Q: What does r²SCAN give for the (11-20) surface of Cd2SeTe (space group P3m1) (6.7 Å film)?
A: The average distance from each atom to its closest neighbor is 2.658 Å, the film thickness (nucleus to nucleus) is 5.044 Å and the minimum nearest-neighbour distance is 2.584 Å.

Task: estimate the PBE result for the (010) facet of WTa (space group No. 65) (6.9 Å thin film).
Answer: average distance from each atom to its closest neighbor 2.758 Å, film thickness (nucleus to nucleus) 4.670 Å and minimum nearest-neighbour distance 2.724 Å

Task: estimate the r²SCAN result for the (010) facet of aluminium selenide (space group No. 9) (10.0 Å thin film).
Answer: average distance from each atom to its closest neighbor 2.363 Å, film thickness (nucleus to nucleus) 8.554 Å and minimum nearest-neighbour distance 2.314 Å

Task: estimate the PBE result for the (100) facet of ordered AlP0.8As0.2 (space group No. 82) (13.2 Å thin film).
Answer: average distance from each atom to its closest neighbor 2.369 Å, film thickness (nucleus to nucleus) 12.37 Å and minimum nearest-neighbour distance 2.318 Å

Q: What does r2SCAN+D3(BJ) give for a two-dimensional crystal of Ga6TeSe5 (space group No. 8) (2-layer-thick film)?
A: The average distance from each atom to its closest neighbor is 2.458 Å, the thickness between the outermost atoms is 13.12 Å and the mean interlayer d-spacing is 8.153 Å.

Q: What does PBEsol give for the (110) facet of ordered Hf0.5Zr0.5O2 (space group No. 88) (3.6 Å thin film)?
A: The average distance from each atom to its closest neighbor is 1.980 Å, the film thickness (nucleus to nucleus) is 1.921 Å and the minimum nearest-neighbour distance is 1.977 Å.

Q: What does PBE give for the (100) surface of Al5N3As2 (space group I-4m2) (5.3 Å film)?
A: The average distance from each atom to its closest neighbor is 2.044 Å, the film thickness (nucleus to nucleus) is 4.638 Å and the minimum nearest-neighbour distance is 1.878 Å.

Task: estimate the PBEsol result for the (110) surface of Ti3Co2NiSi3 (space group Amm2) (6.9 Å film).
Answer: average distance from each atom to its closest neighbor 2.297 Å, film thickness (nucleus to nucleus) 6.451 Å and minimum nearest-neighbour distance 2.199 Å

Task: estimate the PBEsol result for the (010) surface of Fe3Co2 (space group Fmmm) (7.9 Å film).
Answer: average distance from each atom to its closest neighbor 2.376 Å, film thickness (nucleus to nucleus) 5.983 Å and minimum nearest-neighbour distance 2.346 Å

Task: estimate the PBEsol result for the (110) facet of Sn4Pt (space group No. 68) (8.4 Å thin film).
Answer: average distance from each atom to its closest neighbor 2.690 Å, film thickness (nucleus to nucleus) 7.389 Å and minimum nearest-neighbour distance 2.666 Å

Task: estimate the r²SCAN result for the (11-20) surface of Sc3AlN4 (space group R-3m) (4.7 Å film).
Answer: average distance from each atom to its closest neighbor 2.062 Å, film thickness (nucleus to nucleus) 3.104 Å and minimum nearest-neighbour distance 1.891 Å

Q: What does PBE give for the (100) surface of Co3NiCu2 (space group C2/m) (4.1 Å film)?
A: The average distance from each atom to its closest neighbor is 2.405 Å, the film thickness (nucleus to nucleus) is 2.361 Å and the minimum nearest-neighbour distance is 2.347 Å.

Task: estimate the PBEsol result for the (10-10) facet of Sr2BaO3 (space group No. 164) (9.6 Å thin film).
Answer: average distance from each atom to its closest neighbor 2.389 Å, film thickness (nucleus to nucleus) 7.892 Å and minimum nearest-neighbour distance 2.289 Å

Task: estimate the PBEsol result for the (100) facet of NbTiO4 (space group No. 65) (9.9 Å thin film).
Answer: average distance from each atom to its closest neighbor 1.917 Å, film thickness (nucleus to nucleus) 9.108 Å and minimum nearest-neighbour distance 1.814 Å

Task: estimate the PBE result for the (100) facet of NiCoBaAs2 (space group No. 119) (6.1 Å thin film).
Answer: average distance from each atom to its closest neighbor 2.493 Å, film thickness (nucleus to nucleus) 4.541 Å and minimum nearest-neighbour distance 2.230 Å

Task: estimate the PBEsol result for the (010) facet of ordered NbAs0.5P0.5 (space group No. 7) (4.8 Å thin film).
Answer: average distance from each atom to its closest neighbor 2.512 Å, film thickness (nucleus to nucleus) 4.042 Å and minimum nearest-neighbour distance 2.434 Å

Q: What does PBEsol give for the (010) facet of PbCaF4 (space group No. 11) (5.6 Å thin film)?
A: The average distance from each atom to its closest neighbor is 2.275 Å, the film thickness (nucleus to nucleus) is 4.751 Å and the minimum nearest-neighbour distance is 2.134 Å.

Q: What does PBE give for the (110) facet of BiTl2K (space group No. 225) (5.8 Å thin film)?
A: The average distance from each atom to its closest neighbor is 3.467 Å, the film thickness (nucleus to nucleus) is 3.746 Å and the minimum nearest-neighbour distance is 3.371 Å.

Q: What does rev-vdW-DF2 give for a two-dimensional crystal of boron nitride (space group No. 187) (4-layer-thick film)?
A: The average distance from each atom to its closest neighbor is 1.450 Å, the thickness between the outermost atoms is 9.845 Å and the mean interlayer d-spacing is 3.281 Å.

Q: What does PBE give for the (100) facet of Al4RuMo (space group No. 65) (6.8 Å thin film)?
A: The average distance from each atom to its closest neighbor is 2.622 Å, the film thickness (nucleus to nucleus) is 4.677 Å and the minimum nearest-neighbour distance is 2.501 Å.

Q: What does PBEsol give for the (010) surface of Fe3PtPdNi (space group Amm2) (3.7 Å film)?
A: The average distance from each atom to its closest neighbor is 2.433 Å, the film thickness (nucleus to nucleus) is 2.563 Å and the minimum nearest-neighbour distance is 2.379 Å.

Task: estimate the PBE result for the (110) facet of ReMoS2Te2 (space group No. 44) (15.3 Å thin film).
Answer: average distance from each atom to its closest neighbor 2.485 Å, film thickness (nucleus to nucleus) 14.56 Å and minimum nearest-neighbour distance 2.289 Å

Task: estimate the PBE+D3(BJ) result for a two-dimensional crystal of SnZnBr6 (space group No. 146) (3-layer-thick film).
Answer: average distance from each atom to its closest neighbor 2.630 Å, thickness between the outermost atoms 15.60 Å and mean interlayer d-spacing 6.274 Å

Task: estimate the PBEsol result for the (101) facet of bismuth oxytelluride (space group No. 139) (11.4 Å thin film).
Answer: average distance from each atom to its closest neighbor 2.403 Å, film thickness (nucleus to nucleus) 9.692 Å and minimum nearest-neighbour distance 2.162 Å